Simulation summary

GGA-PBE predicts that a nanosheet of Ag3Ga3S2Se4 (cell parameters taken from In3Ga3S2Se4) (remark: doubtful) has a work function of 4.9 eV. PBE+D3(BJ) predicts that a nanosheet of CdO (+2.4% in-plane biaxial strain) has a work function of 4.3 eV. HSE06 gives a nanosheet of GeSc2S2Te2 (+1% in-plane biaxial strain) (remark: doubtful) a work function of 5.1 eV. GGA-PBE gives a sheet of SnGeBi4Se8 (remark: doubtful) a work function of 5.7 eV. GGA-PBEsol predicts that a nanosheet of TiSn2SSe5 (remark: doubtful) has a work function of 5.7 eV. GGA-PBEsol predicts that a sheet of VS2 has a work function of 6.0 eV. GGA-PBEsol gives a nanosheet of WMo2ReSe8 (cell parameters taken from WMo2ReS8) a work function of 4.0 eV. r²SCAN gives a nanosheet of MoReTe4 a work function of 4.5 eV. WC predicts that a nanosheet of VSnS2Se2 (remark: doubtful) has a work function of 5.4 eV. LDA gives a nanosheet of TaWSe4 a work function of 5.6 eV. LDA gives a nanosheet of SbVSe4 a work function of 5.3 eV. rSCAN predicts that a sheet of TiZrPTe2 (+4.8% uniaxial strain in its plane, at right angles to a shortest lattice vector) has a work function of 5.2 eV. GGA-PBE predicts that a sheet of GaSb has a work function of 4.5 eV. r²SCAN gives a nanosheet of Pd5AlI2 a work function of 4.6 eV. GGA-PBEsol gives a nanosheet of WMoO6 (+1.5% in-plane biaxial strain) (remark: doubtful) a work function of 7.9 eV. GGA-PBE gives a sheet of ReSeS (remark: doubtful) a work function of 4.2 eV.